Computed values

bare α-Al2O3 (1-102) substrate, surface O atom (bonded to 4 Al; 2.1 Å below the surface's top heavy atom; one of 10 alike) | r2SCAN+rVV10 | smallest bonded O–Al distance 1.82 Å | max. O-Al bond distance 2.02 Å